LaCr2Si2C [P4/mmm] was studied in r²SCAN, where its calculated band gap equals 0.00 eV.
orthorhombic CoBa$_{2}$O$_{3}$I [Pmc2$_{1}$, #26] was studied in r²SCAN+U+rVV10, where its calculated band gap equals 1.97 eV.
tetragonal Sn$_{4}$AuK$_{4}$Cs [I$\bar{4}$, #82] was studied in HSE06, where its calculated band gap equals 1.23 eV.
Within PBE, triclinic NbSe$_{2}$I$_{2}$ [P$\bar{1}$, #2] is found to have a calculated band gap of 1.04 eV.
Within r²SCAN+U, rhombohedral TcCrCl$_{6}$ [R3, #146] is found to have a calculated band gap of 0.66 eV.
triclinic PtSe$_{2}$Br$_{6}$ [P$\bar{1}$, #2] was studied in HSE06, where its calculated band gap equals 2.21 eV.
Within HSE06, Ba2AcBiO6 [I4/m] is found to have a calculated band gap of 3.42 eV.
orthorhombic MnBi$_{2}$Ba$_{2}$O$_{6}$ [Imm2, #44] was studied in r²SCAN, where its calculated band gap equals 0.00 eV.